[DFT-PBEsol] Ca5Ir3S12 in P-62m, +1.6% uniaxial strain along [1-100], other dimensions held: D(E) averaged from about 0.4 eV below to about 0.4 eV above EF = 0.620 states/eV per atom, elastic strain energy = 1.225 meV atom⁻¹, uniaxial stress (+ tensile, − compressive) = 1.050 GPa
[DFT-r2SCAN] VCuGa₂ in P4/mmm, No. 123: bulk elastic modulus = 150 GPa
[DFT-HSE06] CsBe₄As₂P in C2/m, No. 12: formation energy = -0.28 eV atom⁻¹
[MACE-MPA-0 (machine-learned potential)] CaCuOS in P6₃mc, No. 186: elastic constant C44 = 25.37 GPa, Voigt-Reuss-Hill Poisson ratio ν_VRH = 0.329, isotropic aggregate VP = 5.529 km s⁻¹, transverse wave speed cT in a polycrystalline solid = 2.794 km s⁻¹, θD^el = 365.4 K
[PET-OMAD-S (machine-learned potential)] Ag7In in Fmmm: GH = 34.18 GPa, aggregate Young's modulus Y (VRH) = 92.55 GPa, Voigt-Reuss-Hill Poisson ratio ν_VRH = 0.354, isotropic aggregate VP = 3.789 km s⁻¹, transverse wave speed cT in a polycrystalline solid = 1.801 km s⁻¹, θD^el = 234.0 K
[DFT-r2SCAN] calcium iridate in P6₃22, No. 182, at a pressure of 2 GPa: D(E) averaged from about 0.2 eV below to about 0.2 eV above EF = 0.536 states/eV per atom
[optPBE-vdW] Ag3Al5 in Cm, +1% biaxial strain in the (001) plane: theoretical Eg = 0.00 eV
[r2SCAN+rVV10] trigonal GST-225, shear strain of +4.5% between the [11̄00] and [0001] directions: elastic strain energy = 3.507 meV atom⁻¹, shearing stress (τ) = 0.569 GPa
[DFT-PBEsol] CaFeAgSi2 in I-4m2 (remark: not the ground state): ρ = 5.120 g/cc, nearest-neighbor distance averaged over all atoms = 2.559 Å, lattice constant a = 4.098 Å, unit-cell parameter c = 10.04 Å, mean Ag-site bond distance (CN = 4) = 2.433 Å
[r2SCAN+rVV10] TiMo₃Se₂Te₆ in P3m1, No. 156, -1.5% biaxial strain parallel to (0001): D(E) averaged from about 0.4 eV below to about 0.4 eV above EF = 0.281 states/eV per atom, elastic strain energy = 6.033 meV atom⁻¹, mean in-plane stress σ∥ (positive = tensile) = -2.440 GPa
[DFT-r2SCAN] Zr₃AlN in Cmcm, No. 63: atomic volume = 17.5 Å³/atom
[DFT-PBEsol] perovskite KZnF3 in Pm-3m: electron band mass = 0.44 m_e